DFT results

According to PBEsol+D3(BJ), the (100) surface of alpha-cristobalite GeO2 [P41212] (12.5 Å film) has a calculated band gap of 3.06 eV. In the lab, bulk GeO2 (rutile, P42/mnm) shows an optical gap of 5.35 eV (direct-allowed transition).